compound; symmetry; system; functional; result
LiGaTe2; P3m1; on the lattice of LiAlTe2; r²SCAN; "nearest-neighbor distance averaged over all atoms 2.757 Å; ⟨d⟩ from the Ga site to its 6 NNs 2.841 Å"
ordered Ga0.8Al0.2P0.2As0.8; #160; -; r²SCAN; "lattice parameter a 3.979 Å; unit-cell edge length c 48.72 Å; ρ_calc 4.746 g/cm^3; nearest-neighbor distance averaged over all atoms 2.426 Å"